Computed values

## Bi4SrO6Br2 (space group I4/mmm)
AM05 results
electronic density of states near the Fermi level (within about 0.4 eV): 0.163 states/eV per atom

## Ni3CuPt6Ru6 (space group Fmm2), keeping the Ru6Co6CuNi3 lattice
PBEsol results
electronic density of states near the Fermi level (within about 0.4 eV): 1.075 states/eV per atom